First-principles data

## zinc-blende BN, B-site Co (CoB), N↑ − N↓ equivalent to 1 μB at q = +1 and 2 μB at q = 0
HISS results
remark: such values missed their lab check
relaxation energy in charge state +1, from the equilibrium geometry of charge state 0: 0.52 eV
S (q = +1, from the q = 0 geometry): 6.0
effective mode energy in charge state +1, one-dimensional +1/0 configuration coordinate: 73 meV
relaxation energy in charge state 0, from the equilibrium geometry of charge state +1: 0.58 eV
S (q = 0, from the q = +1 geometry): 6.4
effective mode energy in charge state 0, one-dimensional +1/0 configuration coordinate: 79 meV

## ZnGaInO₄ in P2/m, Sn–Zn complex (SnIn–ZnGa), ordered-cation cell, In site, coordination number 6 (O), d_avg = 2.19 Å, M = 1 μB (q = +1), M = 0 μB (q = 0)
HISS results
remark: such values missed their lab check
relaxation energy in charge state +1, from the equilibrium geometry of charge state 0: 1.09 eV
S (q = +1, from the q = 0 geometry): 32
effective mode energy in charge state +1, one-dimensional +1/0 configuration coordinate: 29 meV
relaxation energy in charge state 0, from the equilibrium geometry of charge state +1: 1.32 eV
S (q = 0, from the q = +1 geometry): 36
effective mode energy in charge state 0, one-dimensional +1/0 configuration coordinate: 33 meV

## diamond cubic Si in Fd-3m, Al on Si's site next to B on Si's site, net spin 1 μB at charge -1 and 0 μB at charge -2
HISS results
remark: the pair isn't bound at some charges; such values missed their lab check
relaxation energy in charge state -1, from the equilibrium geometry of charge state -2: 0.19 eV
S (q = -1, from the q = -2 geometry): 5.6
effective mode energy in charge state -1, one-dimensional -1/-2 configuration coordinate: 34 meV
relaxation energy in charge state -2, from the equilibrium geometry of charge state -1: 0.25 eV
S (q = -2, from the q = -1 geometry): 5.6
effective mode energy in charge state -2, one-dimensional -1/-2 configuration coordinate: 45 meV

## C in Fd-3m, B on C's site next to interstitial H, net spin 1 μB at charge -1 and 0 μB at charge -2
DD-r²SCAN results
remark: the pair isn't bound at some charges; such values missed their lab check
relaxation energy in charge state -1, from the equilibrium geometry of charge state -2: 0.15 eV
S (q = -1, from the q = -2 geometry): 1.3
effective mode energy in charge state -1, one-dimensional -1/-2 configuration coordinate: 120 meV
relaxation energy in charge state -2, from the equilibrium geometry of charge state -1: 0.17 eV
S (q = -2, from the q = -1 geometry): 1.5
effective mode energy in charge state -2, one-dimensional -1/-2 configuration coordinate: 114 meV

## wurtzite AlN in P63mc, P on Al's site, net spin 1 μB at charge -1 and 0 μB at charge -2
hybrid DFT (HSE06) results
remark: one charge is never the lowest (negative U); such values missed their lab check
relaxation energy in charge state -1, from the equilibrium geometry of charge state -2: 0.90 eV
S (q = -1, from the q = -2 geometry): 15
effective mode energy in charge state -1, one-dimensional -1/-2 configuration coordinate: 51 meV
relaxation energy in charge state -2, from the equilibrium geometry of charge state -1: 0.97 eV
S (q = -2, from the q = -1 geometry): 17
effective mode energy in charge state -2, one-dimensional -1/-2 configuration coordinate: 52 meV

## low quartz (SiO₂), Mg–P complex (MgSi–PSi), N↑ − N↓ equivalent to 1 μB at q = +2 and 0 μB at q = +1
DFT (r2SCAN) results
remark: it has rearranged away from the named sites; the spin is unsure; one charge would lose its carrier to a band; from an extrapolated curve; such values missed their lab check
relaxation energy in charge state +2, from the equilibrium geometry of charge state +1: 1.08 eV
S (q = +2, from the q = +1 geometry): 31

## zinc-blende GaAs in F-43m, vacancy of As next to interstitial H, net spin 0 μB at charge 0 and 1 μB at charge -1, in a metastable form at charge 0 and -1
DD-r²SCAN results
remark: one charge is never the lowest (negative U); from an extrapolated curve; such values missed their lab check
relaxation energy in charge state -1, from the equilibrium geometry of charge state 0: 0.45 eV
S (q = -1, from the q = 0 geometry): 34

## MgO in Fm3̄m, Mg-site Au (AuMg), N↑ − N↓ equivalent to 1 μB at q = 0 and 0 μB at q = -1
HISS results
remark: such values missed their lab check
relaxation energy in charge state 0, from the equilibrium geometry of charge state -1: 1.45 eV
S (q = 0, from the q = -1 geometry): 23
effective mode energy in charge state 0, one-dimensional 0/-1 configuration coordinate: 56 meV
relaxation energy in charge state -1, from the equilibrium geometry of charge state 0: 1.55 eV
S (q = -1, from the q = 0 geometry): 25
effective mode energy in charge state -1, one-dimensional 0/-1 configuration coordinate: 55 meV